DFT results

baddeleyite-type hafnia, rhodium-for-hafnium substitution, M_tot = 1 μ_B at q = -4, M_tot = 0 μ_B at q = -5 / DD-r²SCAN + one-dimensional multiphonon theory with HSE06 coupling (remark: one charge is never the lowest (negative U); the repulsion is overstated; such values missed their lab check badly, and real capture can be far faster) / direct multiphonon capture cross-section at 300 K (electron capture at charge -4) 7.6e-23 cm²
zinc-blende Si₀.₅Ge₀.₅ [F-43m], boron in an interstitial position, atomically ordered alloy, net magnetization 1 μB/cell (q = 0), 0 μB/cell (q = -1), metastable structure at q = 0 / DD-r²SCAN + one-dimensional multiphonon theory with HSE06 coupling (remark: one charge is never the lowest (negative U); the carrier changes its orbital on the way; from an extrapolated curve; such values missed their lab check badly, and real capture can be far faster) / direct multiphonon capture cross-section at 300 K (electron capture at charge 0) 2.3e-15 cm²
4H-silicon carbide, nitrogen in an interstitial position, M_tot = 1 μ_B at q = +2, M_tot = 0 μ_B at q = +1 / DD-r²SCAN + one-dimensional multiphonon theory with HSE06 coupling (remark: such values missed their lab check badly, and real capture can be far faster) / direct multiphonon capture cross-section at 300 K (hole capture at charge +1) 7.5e-18 cm²
InGaZnO4 [P2/m], Sn on Ga's site next to interstitial H, with its cations ordered, net spin 1 μB at charge +1 and 0 μB at charge 0, in a metastable form at charge +1 / HSE06 + one-dimensional multiphonon theory (remark: one charge is never the lowest (negative U); the pair isn't bound at some charges; one vibration describes it poorly; other routes probably dominate; such values missed their lab check badly, and real capture can be far faster) / direct multiphonon capture cross-section at 300 K (hole capture at charge 0) 9.9e-17 cm² / direct multiphonon capture cross-section at 150 K (hole capture at charge 0) 1.4e-16 cm² / direct multiphonon capture cross-section at 450 K (hole capture at charge 0) 7.9e-17 cm² / direct multiphonon capture coefficient at 300 K (hole capture at charge 0) 8.1e-10 cm³/s / activation energy of the capture cross-section near 300 K (hole capture at charge 0) -0.01 eV
zinc-blende gallium phosphide, ruthenium-for-gallium substitution, M_tot = 2 μ_B at q = -1, M_tot = 3 μ_B at q = -2 / DD-r²SCAN + one-dimensional multiphonon theory with HSE06 coupling (remark: the spin is unsure; such values missed their lab check badly, and real capture can be far faster) / direct multiphonon capture cross-section at 300 K (electron capture at charge -1) 7.7e-19 cm²
wurtzite gallium nitride [P6₃mc], molybdenum in an interstitial position, N↑ − N↓ equivalent to 0 μB at q = +4 and 1 μB at q = +3, higher-lying local minimum at q = +3 / r²SCAN + one-dimensional multiphonon theory with HSE06 coupling (remark: a lower electronic state was found; the repulsion is overstated; such values missed their lab check badly, and real capture can be far faster) / direct multiphonon capture cross-section at 300 K (hole capture at charge +3) 2.9e-22 cm²
diamond-cubic germanium, nickel on a lattice site, M_tot = 1 μ_B at q = -1, M_tot = 2 μ_B at q = -2 / r²SCAN + one-dimensional multiphonon theory with HSE06 coupling (remark: the spin is unsure; other routes probably dominate; such values missed their lab check badly, and real capture can be far faster) / direct multiphonon capture cross-section at 300 K (electron capture at charge -1) 8.4e-18 cm²
β-gallium(III) oxide, technetium-for-gallium substitution, Ga site surrounded by 6 O atoms averaging 2.00 Å away, m_tot(q = +1) = 3 μB, m_tot(q = 0) = 2 μB / HISS + one-dimensional multiphonon theory with HSE06 coupling (remark: other routes probably dominate; such values missed their lab check badly, and real capture can be far faster) / direct multiphonon capture cross-section at 300 K (electron capture at charge +1) 5.7e-16 cm²
alpha-quartz silica [P3₂21], phosphorus-for-silicon substitution, M_tot = 0 μ_B at q = +1, M_tot = 1 μ_B at q = 0 / r²SCAN + one-dimensional multiphonon theory with HSE06 coupling (remark: one charge is never the lowest (negative U); such values missed their lab check badly, and real capture can be far faster) / direct multiphonon capture cross-section at 300 K (hole capture at charge 0) 1.7e-20 cm²
β-silicon nitride, antimony-for-nitrogen substitution, N site type: 3 × Si at mean 1.74 Å, spin polarization 1 μB at q = -1 and 0 μB at q = -2, metastable minimum used for q = -2 / HISS + one-dimensional multiphonon theory with HSE06 coupling (remark: it has rearranged away from the named sites; one charge is never the lowest (negative U); such values missed their lab check badly, and real capture can be far faster) / direct multiphonon capture cross-section at 300 K (electron capture at charge -1) 1.1e-16 cm²
wurtzite zinc oxide, vacancy–hydrogen defect pair (V_O–Hᵢ), N↑ − N↓ equivalent to 1 μB at q = +2 and 0 μB at q = +1, higher-lying local minimum at q = +1 / DD-r²SCAN + one-dimensional multiphonon theory with HSE06 coupling (remark: one charge is never the lowest (negative U); the pair isn't bound at some charges; near or past the s-wave limit, so it only shows fast capture; such values missed their lab check badly, and real capture can be far faster) / direct multiphonon capture cross-section at 300 K (electron capture at charge +2) 2.1e-14 cm²
diamond cubic silicon, arsenic–carbon defect pair (As_Si–C_Si), M_tot = 0 μ_B at q = +1, M_tot = 1 μ_B at q = 0 / HISS + one-dimensional multiphonon theory with HSE06 coupling (remark: the pair isn't bound at some charges; from an extrapolated curve; near or past the s-wave limit, so it only shows fast capture; such values missed their lab check badly, and real capture can be far faster) / direct multiphonon capture cross-section at 300 K (electron capture at charge +1) 2.9e-13 cm²